Computed values

| Crystal | Symmetry | System | Theory | Remark | Energy of substitution [eV] |
|---|---|---|---|---|---|
| SiO2 | P6_322, #182 | Ga(Si), site fraction 1/12 | MACE-MPA-0 (machine-learned potential) | - | 4.46 |
| InAlS3 | R32 | Ge substituting for Al, 1 in 6 | GGA-PBEsol | - | 2.52 |
| GeBiSbSe4 | - | Mg(Sb) in a sheet, site fraction 1/4 | GGA-PBE | doubtful: it includes the strain energy of another functional's geometry | -1.95 |
| ordered Zr0.25Ti0.75Si2 | Amm2, #38 | As(Si) (next to 2 Si, 4 Ti and 2 Zr), site fraction 1/24 | PET-OMat-S (machine-learned potential) | - | 0.29 |
| InMgBa2Ge2 | Pmm2, #25 | Mn(Mg), site fraction 1/4 | GGA-PBE | doubtful: it includes the strain energy of another functional's geometry | 0.62 |
| Pd3Ru3Re2 | P-1, #2 | Fe(Ru) (next to 5 Pd, 3 Re and 4 Ru), site fraction 1/12 | r²SCAN | doubtful: it includes the strain energy of another functional's geometry | -0.04 |
| delta-MoN | P63mc | Ti substituting for Mo (site 1 of 2), 1 in 16 | DFT-LDA | - | -2.42 |
| Sn3Pb4S2Se5 | C2, #5 | Bi(Sn) (next to 6 Se), site fraction 1/6 | GGA-PBE | doubtful | 0.51 |
| Al4N3P | P3m1 | S substituting for P, 1 in 4 | r2SCAN+SOC | - | -0.51 |
| CaSrC2As4 | Pmmm, #47 | La(Sr), site fraction 1/4 | GGA-PBEsol | doubtful: it includes the strain energy of another functional's geometry | -0.37 |
| Zn3Al2SnO8 | Cm | Pb substituting for Al (site 2 of 2), 1 in 4 | GGA-PBEsol | - | 6.89 |
| ordered Hf0.5Ti0.5H2 | R-3m, #166 | vanadium replacing Ti, site fraction 1/4 | r2SCAN+rVV10 | doubtful: it includes the strain energy of another functional's geometry | 1.26 |